MgTi3O6(11-20) surface (No. 148), 7.7-Å-thick slab; HSE06; ionization energy: 4.64 eV
Mg2ZnO3(010) surface (No. 65), 19.1-Å-thick slab; r2SCAN; ionization energy: 4.52 eV
In2SnO5 (Cmcm), (001) surface, 5.2 Å film; r²SCAN+rVV10; ionization energy: 5.75 eV
Mo3S5Te, two-dimensional crystal; r2SCAN (remark: doubtful); ionization energy: 5.43 eV
BaSiTe3(100) surface (No. 2), 11.3-Å-thick slab; r2SCAN; ionization energy: 4.93 eV
Sr2HgGe(110) surface (No. 225), 10.9-Å-thick slab; r2SCAN; ionization energy: 2.86 eV
MgInBr3 (Pnma), (001) surface, 7.6 Å film; r2SCAN; ionization energy: 6.35 eV
YNbIr2Sb2(010) surface (No. 31), 9.0-Å-thick slab; TASK; ionization energy: 2.82 eV
Cs2PdTeO6(11-20) surface (No. 164), 6.4-Å-thick slab; HSE12s; ionization energy: 7.16 eV
WMo2S5Te, neutral S vacancy defect (v_S) (site 5 of 5) in a sheet, cell size N_atoms = 27; HISS (remark: doubtful); ionization energy: 5.59 eV
HfSn2GeO8(100) surface (No. 65), 9.9-Å-thick slab; LAK; ionization energy: 7.29 eV
Cs2KRhF6(110) surface (No. 225), 6.4-Å-thick slab; PBEsol; ionization energy: 4.22 eV
ordered Cd0.6Hg0.4S0.6Se0.4(100) surface (No. 5), 14.1-Å-thick slab; PBEsol; ionization energy: 5.85 eV
Cd2Hg3S3Se2 (Imm2), (010) surface, 8.5 Å film; r2SCAN; ionization energy: 5.77 eV
MgPb4S2Se3(11-20) surface (No. 160), 6.2-Å-thick slab; HISS+SOC (remark: doubtful: the cells may differ in a second way, such as a distortion that only some of them made, so their differences needn't come from the stated change); ionization energy: 5.19 eV
antifluorite magnesium methanide(110) surface, 7.7-Å-thick slab; TASK; ionization energy: 3.65 eV
Na2MgSnSe4 (I-4), (100) surface, 17.2 Å film; PBEsol; ionization energy: 5.89 eV
magnesium monoxide(10-10) surface (No. 186), 11.3-Å-thick slab; BEEF-vdW; ionization energy: 5.14 eV; vs observed: MgO (Fm-3m): ionisation energy 6.7 eV (MIES)
thallous triiodide(001) surface (No. 62), 9.6-Å-thick slab; PBEsol; ionization energy: 6.11 eV
lanthanum aluminium oxide(010) surface (No. 15), 9.8-Å-thick slab; TM; ionization energy: 5.27 eV
Y2Ge3N4O3, (100) film, about 8 Å thick (on the ordered crystal's own axes), with As for the outermost N; HSE03; ionization energy: 5.79 eV
InGaP2 (Pmc21), (110) surface, 10.3 Å film; HSE06; ionization energy: 5.62 eV
ordered In0.5Ga1.5NSb(010) surface (No. 8), 5.7-Å-thick slab; r2SCAN; ionization energy: 5.11 eV
anti-CdCl2-type Cs2O (R-3m), (11-20) surface, 8.3 Å film; PBE0@PBE; ionization energy: 3.57 eV
actinium oxybromide(100) surface (No. 129), 6.4-Å-thick slab; r2SCAN; ionization energy: 5.29 eV
potassium tetraiodoaurate(III) (No. 14), (001) surface, 20.3-Å-thick slab; r2SCAN; ionization energy: 5.72 eV
LiCrGe2O6(010) surface (No. 15), 8.5-Å-thick slab; HSE12; ionization energy: 7.35 eV
InSbSSe2, neutral Se vacancy (next to 3 Sb) in a sheet, 35-atom cell; PBEsol (remark: doubtful); ionization energy: 5.13 eV
Fr2NaAsBr6(110) surface (No. 225), 11.7-Å-thick slab; PBEsol; ionization energy: 6.00 eV
BeZnTe2 (Pna21), (010) surface, 4.1 Å film; rSCAN; ionization energy: 6.06 eV
Sb2Te5, neutral Sb-on-Te antisite defect (Sb_Te) (4-fold site) in a sheet, cell size N_atoms = 35; PBEsol; ionization energy: 5.00 eV
PbSnTe2 (Amm2), sheet, 2 layers; LDA (remark: doubtful); ionization energy: 4.08 eV